First-principles data

DFT-PBE gives the CsTlClI (110) surface (space group P4mm, tetragonal) (film thickness 3.5 Å) a VBM depth below vacuum of 4.9 eV.
PBE+D3 gives InGaAlAs3 (space group Imm2) (remark: doubtful: the gap is so narrow that the bands may be inverted) a direction-averaged hole mass mh (harmonic mean) of 0.059 mₑ.